Simulation summary

formula & system & method & remark & result \\
\hline
the gas-phase protolysis WCl5 + CH3CH2OH → W(CH3CH2O)Cl4 + HCl & - & ωB97M-V//ωB97X-D3(BJ) & this method missed its lab check on transition metals' reaction enthalpies; strong spin-orbit coupling is left out & 298 K reaction enthalpy -56.2 kJ/mol; Gibbs free energy change for the reaction at 100 °C and 1 bar -51.5 kJ/mol; Gibbs free energy change for the reaction at 200 °C and 1 bar -49.8 kJ/mol; Gibbs free energy change for the reaction at 300 °C and 1 bar -48.2 kJ/mol; Gibbs free energy change for the reaction at 400 °C and 1 bar -46.6 kJ/mol \\
the gas-phase protolysis ZrCl4 + HN(CH3)2 → Zr(N(CH3)2)Cl3 + HCl & - & CCSD(T)//ωB97X-D3(BJ) & the same calculation in ωB97M-V missed its lab check on transition metals' reaction enthalpies & 298 K reaction enthalpy 51.0 kJ/mol \\
gas-phase ligand exchange Pt(CH3)3Cp + Al(CH3)3 → Pt(CH3)4 + Al(CH3)2Cp & - & PW6B95-D3(BJ)//ωB97X-D3(BJ) & not checked against measurements & 298 K reaction enthalpy 118.9 kJ/mol \\
gas-phase proton-transfer reaction SiH2I2 + (CH3)2NNH2 → SiH2INHN(CH3)2 + HI & - & ωB97M-V//ωB97X-D3(BJ) & - & 298 K reaction enthalpy 5.3 kJ/mol; Gibbs free energy change for the reaction at 100 °C and 1 bar 14.0 kJ/mol; Gibbs free energy change for the reaction at 200 °C and 1 bar 16.6 kJ/mol; Gibbs free energy change for the reaction at 300 °C and 1 bar 19.1 kJ/mol; Gibbs free energy change for the reaction at 400 °C and 1 bar 21.5 kJ/mol \\
gas-phase ligand-exchange reaction RhH$_2$Cl + AlH$_3$ → RhH$_3$ + AlH$_2$Cl & - & PW6B95-D3(BJ)//ωB97X-D3(BJ) & not checked against measurements & 298 K reaction enthalpy -123.9 kJ/mol \\
oxidative addition reaction Ir(CH$_2$CHCH$_2$)(CO)$_3$ + N$_2$H$_4$ → Ir(CH$_2$CHCH$_2$)(NH$_2$)$_2$(CO)$_3$ in the gas phase & - & PW6B95-D3(BJ)//ωB97X-D3(BJ) & the same calculation in ωB97M-V missed its lab check on transition metals' reaction enthalpies & 298 K reaction enthalpy -15.6 kJ/mol \\
gas-phase abstraction MoHCp(CO)3 + O → MoCp(CO)3 + OH & - & PBE0-D3(BJ)//ωB97X-D3(BJ) & the same calculation in ωB97M-V missed its lab check on transition metals' reaction enthalpies & 298 K reaction enthalpy -144.6 kJ/mol \\
gas-phase conversion of SiH$_3$N(CH$_3$)$_2$ to SiH$_3$OCH(CH$_3$)$_2$ via protonolysis by CH$_3$CH(CH$_3$)OH with release of HN(CH$_3$)$_2$ & - & PW6B95-D3(BJ)//ωB97X-D3(BJ) & - & 298 K reaction enthalpy -41.1 kJ/mol \\
gas-phase conversion of SiCl$_3$I to SiCl$_2$I$_2$ via protonolysis by HI with release of HCl & - & PW6B95-D3(BJ)//ωB97X-D3(BJ) & - & 298 K reaction enthalpy 15.2 kJ/mol \\
gas-phase abstraction Ru(CH2CHCHCH2)(PhEt) + O → Ru(cyclo[C(CH$_2$CH$_2$)CHCHCHCHCH])(CH$_2$CHCHCH$_2$) + OH & PhEt: ethylbenzene & PBE0-D3(BJ)//ωB97X-D3(BJ) & the same calculation in ωB97M-V missed its lab check on transition metals' reaction enthalpies & 298 K reaction enthalpy -14.7 kJ/mol \\
gas-phase ligand-exchange reaction RhF$_6$ + GeH$_4$ → RhHF$_5$ + GeH$_3$F & - & r²SCAN-D4//ωB97X-D3(BJ) & not checked against measurements; a species has a lower, rearranged form & 298 K reaction enthalpy -71.5 kJ/mol \\
the gas-phase insertion BCl3 + SiHCl → BCl2SiHCl2 & - & CCSD(T)//ωB97X-D3(BJ) & - & 298 K reaction enthalpy -190.2 kJ/mol \\
the gas-phase protolysis SiF4 + (CH3)3CNH2 → SiF3NHC(CH3)3 + HF & - & PBE0-D3(BJ)//ωB97X-D3(BJ) & - & 298 K reaction enthalpy 56.5 kJ/mol \\
gas-phase reaction Co(acac)2 + HI → Co(acac)I + acacH & Hacac: acetylacetone (enol), acac: acetylacetonate & r²SCAN-D4//ωB97X-D3(BJ) & the same calculation in ωB97M-V missed its lab check on transition metals' reaction enthalpies & 298 K reaction enthalpy 16.0 kJ/mol \\
gas-phase ligand-exchange reaction SiBr$_4$ + Al(C$_2$H$_5$)$_3$ → SiBr$_3$CH$_2$CH$_3$ + Al(C$_2$H$_5$)$_2$Br & - & PBE0-D3(BJ)//ωB97X-D3(BJ) & not checked against measurements & 298 K reaction enthalpy -124.9 kJ/mol \\
gas-phase ligand-exchange reaction SiH(CH$_2$CH$_3$)$_2$(CH$_3$) + Zn(C$_2$H$_5$)$_2$ → SiH(CH$_2$CH$_3$)$_3$ + Zn(C$_2$H$_5$)(CH$_3$) & - & r²SCAN-D4//ωB97X-D3(BJ) & not checked against measurements & 298 K reaction enthalpy -8.5 kJ/mol \\